First-principles data

Formula	System	Theory	Remark	Reactive adsorption energy from the gas (negative if exothermic) [eV]
SiI4 adsorbed on bare monoclinic HfO2(-111)	coverage 0.76 per nm², reacted: split into SiI3 (on Hf and O) and I (on Hf), 1 I-Si bond opened	rev-vdW-DF2//r2SCAN+rVV10	not checked against measurements; other products may be lower	-2.77
ZrCl4 adsorbed at the bare (10-10) face of β-Si3N4	coverage 0.76 per nm², reacted: split into ZrCl2 (on N and Si) and 2 × Cl (on Si), 2 Zr-Cl bonds opened	RPBE-D3//r2SCAN+rVV10	not checked against measurements; other products may be lower	-6.38
HBr on GaN(10-10) with every top Ga capped by one NH2 and every top N capped by one H	coverage 1.01 per nm², reacted: split into Br (unbound) and H (on N), 1 Br-H bond opened	rev-vdW-DF2//r2SCAN+rVV10	not checked against measurements; other products may be lower	-1.66
ZnEt2 adsorbed on fluorinated α-Al2O3(0001), with 5.1 terminal F and 5.1 bridging F per nm²	coverage 0.73 per nm², reacted: split into ZnC2H5 (on F) and C2H5 (on Al), 1 Zn-C bond opened	RPBE-D3//r2SCAN+rVV10	not checked against measurements; other products may be lower	-1.02
WF6 adsorbed on bare 4H-SiC(11-20)	coverage 0.93 per nm², reacted: split into WF4 (on C and Si) and 2 × F (on Si), 2 W-F bonds opened	RPBE-D3//r2SCAN+rVV10	the same calculation in r2SCAN+rVV10 missed its lab check; other products may be lower	-3.82
SiH(NMe2)3 adsorbed on Ge(100)-(2×1), with one OH and one H on each dimer, and every OH on the same side of the row	coverage 0.78 per nm², reacted: SiC6H20N3O (with OH from the surface, unbound), 1 Si-H bond opened and 1 N-H bond formed	rev-vdW-DF2//r2SCAN+rVV10	not checked against measurements; other products may be lower	-1.51